When triclinic Sb4SeTe5 in P1 (ε_biax = -1% in the (010) plane) is calculated with r2SCAN+D3(BJ), the first-shell Se bond distance (max.) is 2.839 Å and the perpendicular strain ε_⊥ along the (010) normal is 0.725 %.